DFT results

HSE predicts that PbHgZn2Te2Se2 (P1, No. 1) has a density ρ of 6.468 g cm⁻³, an average nearest-neighbor distance of 2.613 Å, a unit-cell edge length a of 6.077 Å, a b-axis lattice constant of 6.448 Å, a unit cell dimension c of 7.336 Å and an average distance from the Pb site to its 4 nearest neighbors of 3.016 Å.
GGA-PBEsol predicts that Cs2RbHg12As9 (Cmmm) has a cell volume per atom of 26.1 A^3/atom.